First-principles data

We ran DFT (LDA) on a 3-layer stack of BN in Ab Bc Ca stacking (atomic planes listed from the bottom, A/B/C for anions and a/b/c for cations) (remark: not checked against measurements) and found that its mean electrostatic potential at layer 2's atoms minus layer 1's (from the bottom) is 163.5 mV and its mean electrostatic potential at layer 3's atoms minus layer 2's (from the bottom) is 131.6 mV.
We ran DFT-r2SCAN on a Ga atom (bonded to 4 O; 3.83 Å from the defect) at interstitial H (charge +1; as a hydroxyl; nearest metals Ga at 2.5 Å, Ga at 2.5 Å, Ga at 2.7 Å, Ga at 2.7 Å and Ga at 2.8 Å) in amorphous In-Ga-Zn oxide (In:Ga:Zn = 1:4:1) (remark: such values missed their lab check; a learned potential made the glass) and found that its quadrupole coupling C_Q of ⁷¹Ga is 8.5 MHz and its field-gradient asymmetry η is 0.48.
When star-C4 adsorbed on Al/Rh-terminated RhAl(110) (star-C4: three bare carbon atoms around a fourth) is calculated with RPBE//rev-vdW-DF2 (remark: the same calculation in rev-vdW-DF2 missed its lab check), the formation energy (against CH4(g) and H2(g)) is 11.13 eV.
We ran harmonic transition-state theory on r2SCAN+rVV10//rev-vdW-DF2 on the dissociation of adsorbed ZnF into adsorbed Zn and F on Rh(111) (remark: the same calculation in rev-vdW-DF2 missed its lab check on barriers; the slab's lower magnetic state isn't used) and found that its log10 of the forward rate constant in s⁻¹ (200 °C) is 4.4, its log10 of the forward rate constant in s⁻¹ (300 °C) is 5.7, its log10 of the forward rate constant in s⁻¹ (400 °C) is 6.7 and its log10 of the backward rate constant in s⁻¹ (300 °C, per site at unit coverages) is 11.2.
When Sn–O bond cleavage in Sn(OH)3-OSn(OH)2CH3 (tin-oxo photoresist cluster model) by H3PO4 in aqueous solution (microsolvated by 3 extra waters, 1 mol/L etchant, metal binds the entering ligand first) is calculated with ωB97M-V/SMD//B3LYP-D4 (remark: this method missed its lab check; rough, as its top isn't a saddle; the metal has fewer neighbors than in many solids, so may react far more easily than its film; the metal may hold too few waters; ωB97M-V's barriers on metals are below measured ones; forms with a further bridge, which can be much lower, were left out), the Gibbs energy barrier at 25 °C (largest rise from the reactants or any minimum reached first) is 52.2 kJ/mol and the log10 of the Eyring rate per bond in s⁻¹ (25 °C, 1 mol/L of etchant) is 3.7.
When Au on W's site in 2H-WS2 in P63/mmc is calculated with DD-RSH-CAM (remark: spin-orbit coupling matters here, and is left out; less sure for a partly filled d or f shell), the transition level above valence band (0/-1) is 0.46 eV and the transition level below conduction band (0/-1) is 1.15 eV.
When an O atom (bonded to 2 In and 1 Ga at 1.87 to 2.20 Å) in amorphous InGaZnO4 generated with a cooling rate of 270 K/ps (defect-free, melt-quenched sample 2) is calculated with HSE06 on r2SCAN geometries (remark: such values missed their lab check; a learned potential made the glass), the quadrupole coupling C_Q of ¹⁷O is 6.30 MHz.
We ran ωB97X-D3(BJ) on gaseous RhOBr2 (name: dibromooxorhodium) and found that its Rh-O distance is 1.623 Å, its Rh-Br distance (center to ligand) is 2.314 Å, its Br-Rh-Br angle is 113 degrees and its Br-Rh-O angle is 124 degrees.
We ran DFT-PBEsol on the C interstitial at the (011) twin boundary of MnP-type NiSi (solute coverage 1.51 atoms/nm²) (remark: not checked against measurements) and found that its segregation energy from the same sort of site in bulk NiSi (negative if bound) (most stable site) is -0.66 eV.
When Hf-substituted perovskite BaTiO3 (4 Hf on Ti sites per 8 formula units) (unstressed Cc phase, one quasi-random configuration, a ≤ b ≤ c in the pseudocubic frame) is calculated with DFT-PBEsol (remark: not checked against measurements; the cell is polar, so this may be a frozen ferroelectric's response; includes local shifts around the defects), the ionic polarization from formal charges is 11.3 μC/cm².
When the O vacancy (V_O) in β-gallium oxide in No. 12 (at the O site with 3 Ga neighbors (average distance 1.91 Å), spin moment 1 μB in the +1 charge state and 0 μB in the 0 charge state, with the 0 charge state in a metastable structure) is calculated with HISS (remark: one charge is never the lowest (negative U); such values missed their lab check), the vertical emission energy if radiative (electron capture at charge +1) is 0.45 eV and the vertical photoionization energy (electron release from charge 0) is 3.34 eV.
When Cr on Si's site in α-Si3N4 in P31c (on the 6c site with 4 N neighbours at a mean 1.74 Å) is calculated with DFT-HSE06 (remark: this method missed its lab check), the highest stable charge is 1 e.
When a freestanding [111]-oriented nanowire, 1.49 nm in diameter, of nickel monoaluminide (NiAl) in No. 221 (longitudinal transport at 300 K, one 74-atom Al37Ni37 unit per period) is calculated with DFT-r2SCAN (remark: not checked against measurements), the ballistic conductance (Fermi level shifted by -0.2 eV) is 13.6 G₀, the ballistic conductance (Fermi level shifted by -0.1 eV) is 17.2 G₀, the ballistic conductance (Fermi level shifted by +0.1 eV) is 17.7 G₀ and the ballistic conductance (Fermi level shifted by +0.2 eV) is 15.2 G₀.
When the etch step (*Si)SiCl3 + HCl(g) → *SiH + SiCl4(g) (HCl breaking the last Si-Si back bond; once the site has reacted with 2 Cl2) on 2×1-reconstructed Si0.5Ge0.5(100) surface, one Cl per dimer atom (simulation cell with a 1.22 nm² cross-section parallel to the surface) is calculated with HSE06-D3(BJ)//r2SCAN+rVV10 (remark: r2SCAN+rVV10 missed its lab check on barriers; a barrierless path may exist; a higher saddle may lie on the way; includes the strain of a crowded layer; one random arrangement of the alloy; other bonds change too; the saddle covers only a later part of the step; the saddle covers only part of the step), the reverse barrier (from the adsorbed products) is 2.85 eV.
We ran DFT-r2SCAN on a free-standing 1.18 nm thick (001) film of NbAs in I41md (8 atomic layers, unlike faces with the top one Nb-terminated, with 8.3 N atoms/nm² adsorbed in an ordered layer on the top face, 300 K, current along the less conductive in-plane <100> axis, by projection on atomic spheres) and found that its share of the ballistic conductance (layer 6 from the top, As) is 2.6 %, its share of the ballistic conductance (layer 7 from the top, Nb) is 14.8 % and its share of the ballistic conductance (layer 8 from the top, As) is 11.6 %.
We ran LDA on r2SCAN+rVV10 geometries on a free-standing ZrO2 slab (parent phase: polar orthorhombic Pca21, orientation: (111), cation layers: 5) (polar c axis, 2 O replaced with F (2 F per O) on each face of a 46 Å² surface cell) (remark: not checked against measurements) and found that its energy of the crystal that it was cut from relative to the bulk monoclinic (P21/c) phase is 40.1 meV per cation.
We ran rev-vdW-DF2 on Al(N(CH3)2)Cp adsorbed on Al-terminated RuAl(100) (remark: this method missed its lab check) and found that its formation energy (against Al(s), CH4(g), NH3(g) and H2(g)) is 5.83 eV.
We ran DFT-r2SCAN on an O atom (bonded to 3 In and 1 Ga; 2.65 Å from the defect) at an O vacancy holding one H (charge -1; as H on metal; the missing O was bonded to 3 In and 1 Ga; nearest metals Ga at 1.7 Å, In at 1.8 Å, In at 2.5 Å, Ga at 3.6 Å and Ga at 3.7 Å) in In-Ga-O in the amorphous phase (In:Ga at. ratio 1:1) (remark: not checked against measurements; a learned potential made the glass; metals trap two of the electrons, and in HSE06 such forms are almost never as stable as charge +1; without the cell's charged background, about 0.2 eV higher per unit of positive charge; with the core hole its sign may differ) and found that its initial-state O 1s binding-energy shift (relative to its element's mean in the defect-free film) is -0.01 eV and its initial-state O 1s binding-energy shift (relative to the same atom without the defect) is -0.06 eV.
When extra Si atom at an interstitial site near the SiO2/Si3N4 interface (6.6 Å into the amorphous Si3N4 from interface 2, bonded to 4 N at charge +4, bonded to 1 H + 2 N + 1 Si at charge -2, Fermi level at the VBM of amorphous Si3N4, against Si) is calculated with HISS (remark: one site in one model; includes a wider rearrangement of the stack; not converged with the cell's size; not checked against measurements), the formation energy (charge -1) is 4.26 eV.
When the gas-phase ion-pair formation e⁻ + Ti(vinyl)Cl3 → TiCl3⁻ + C2H3⁺ + e⁻ is calculated with CCSD(T)//ωB97X-D3(BJ) (remark: not checked against measurements; a large triples correction), the thermochemical threshold energy at 0 K is 9.38 eV.
When an O atom (bonded to 2 Ga and 1 Zn at 1.93 to 2.02 Å) in amorphous oxide with a metal composition of In:Ga:Zn = 4:1:1 (defect-free, melt-quenched sample 1) is calculated with DFT-r2SCAN (remark: such values missed their lab check; a learned potential made the glass), the quadrupole coupling C_Q of ¹⁷O is 3.66 MHz and the field-gradient asymmetry η is 0.81.
When the reaction SnCl2(g) + H* → SnHCl2* (insertion in a surface bond) at a surface Si atom on hydrogen-terminated Si(001)-2×1 surface (calculated in a cell of 2.36 square nanometers) is calculated with RPBE//r2SCAN+rVV10 (remark: not checked against measurements), the activation barrier (from the adsorbed state) is 1.38 eV, the transition-state energy (relative to the separated reactants) is 1.70 eV, the reverse barrier is 1.38 eV and the overall barrier (largest rise from any state to a later one) is 1.70 eV.
We ran DFT-HSE06 on a Ni interstitial (Ni_i) in gallium phosphide (GaP) (each chemical potential set to the energy per atom of the pure element) (remark: a lower state may be missing; a hybrid suits this metal reservoir poorly; not checked against measurements) and found that its formation energy with Fermi level in mid gap is 1.21 eV, its most stable charge with Fermi level in mid gap is 0.00 e, its formation energy with Fermi level at valence band top (charge +1) is 0.48 eV and its formation energy with Fermi level at valence band top (charge 0) is 1.21 eV.
When an H on metal at an O vacancy holding one H (charge -1; with two electrons trapped on metals) in amorphous In-Zn oxide (In:Zn = 1:1) is calculated with LAK on r2SCAN geometries (remark: such values missed their lab check, which had only other elements; a learned potential made the glass; most sites may ionize in a larger cell; some sites aren't minima in HSE06; most sites are probably less stable than at charge +1), the size of the quadrupole coupling C_Q of ²H (mean over 5 sites) is 0.058 MHz, the size of the quadrupole coupling C_Q of ²H (lowest of 5 sites) is 0.041 MHz, the size of the quadrupole coupling C_Q of ²H (highest of 5 sites) is 0.076 MHz and the scatter (1σ) of the size of the quadrupole coupling C_Q of ²H (over 5 sites) is 0.016 MHz.
When a cluster of 4 Co atoms on the clean β-Mo2N(001) surface (minimum-energy configuration found, non-reacted with the surface) is calculated with r2SCAN+rVV10 (remark: this method missed its lab check; rests on an intact structure that is metastable against reacting with the surface; the program warned about an electronic state; the slab's magnetism may be an artefact; the reference is hcp Co, though this method puts fcc lower), the energy per atom relative to the bulk metal is 0.84 eV.
We ran r2SCAN+rVV10 on r2SCAN geometries on an extra Ru atom in amorphous Si4O5N2 (Fermi level at mid-gap) (remark: not checked against measurements; a learned potential made the glass) and found that its most stable charge state is 0.00 e.
When a Ga atom (bonded to 4 O; 3.00 Å from the defect) at interstitial H (charge -1; as a hydroxyl; nearest metals Zn at 2.4 Å, Ga at 2.6 Å, Ga at 2.7 Å, Zn at 3.0 Å and Ga at 3.0 Å) in amorphous In-Ga-Zn oxide (In:Ga:Zn = 1:1:2) is calculated with DFT-r2SCAN (remark: not checked against measurements; a learned potential made the glass; metals trap two of the electrons, and in HSE06 such forms are almost never as stable as charge +1; without the cell's charged background, about 0.2 eV higher per unit of positive charge; with the core hole its sign may differ), the initial-state Ga 1s binding-energy shift (relative to its element's mean in the defect-free film) is 0.40 eV and the initial-state Ga 1s binding-energy shift (relative to the same atom without the defect) is -0.40 eV.
We ran CCSD(T)//ωB97X-D3(BJ) on the Cl-loss channel forming Te(NCO)⁻ in DEA to gaseous TeCl(NCO) (remark: not checked against measurements) and found that its thermochemical threshold energy at 0 K is 0.03 eV.
We ran LC-ωPBE-D3(BJ)/SMD//B3LYP-D4 on Si–Si cleavage through NH3-assisted water attack on SiH2(SiH3)-SiH3 (a molecular model of silicon) in aqueous solution (with 3 extra explicit water molecules and 1 M etchant, via an associative route) (remark: this method missed its lab check) and found that its Gibbs energy of the reactant complex relative to the separated reactants (25 °C) is 27.7 kJ/mol, its Gibbs energy of the first transition state relative to the separated reactants (Si-O forms, 25 °C) is 79.4 kJ/mol, its Gibbs energy of the first intermediate relative to the separated reactants (adduct, 25 °C) is 74.6 kJ/mol, its Gibbs energy of the second transition state relative to the separated reactants (Si-Si breaks, 25 °C) is 92.8 kJ/mol, its Gibbs energy of the second intermediate relative to the separated reactants (with the bond broken and a new group on the center, 25 °C) is 87.3 kJ/mol and its Gibbs energy of the third transition state relative to the separated reactants (H transfer, 25 °C) is 87.4 kJ/mol.
We ran optB88-vdW//rev-vdW-DF2 on SiClCH3(a) → SiCH3(a) + Cl(a) on the Si-terminated (111) face of NiSi2 (remark: the same calculation in rev-vdW-DF2 missed its lab check) and found that its activation barrier from the adsorbed reactant is 0.23 eV.
We ran RPBE//rev-vdW-DF2 on adsorbed Hf(NH)I3 on Hf/N-terminated HfN(100) (remark: the same calculation in rev-vdW-DF2 missed its lab check; the program warned about an electronic state) and found that its formation energy (against Hf(s), HI(g), NH3(g) and H2(g)) is -7.13 eV.
When a Zn atom (bonded to 4 O; 2.97 Å from the defect) at an O vacancy holding one H (charge +1; as H on metal; the missing O was bonded to 1 In, 1 Ga and 2 Zn; nearest metals Ga at 1.7 Å, In at 2.2 Å, Zn at 2.9 Å, Zn at 3.0 Å and Zn at 3.0 Å) in amorphous oxide with a metal composition of In:Ga:Zn = 3:1:2 is calculated with LAK on r2SCAN geometries (remark: such values missed their lab check; a learned potential made the glass; includes a lasting rearrangement of the glass), the quadrupole coupling C_Q of ⁶⁷Zn is 28.4 MHz.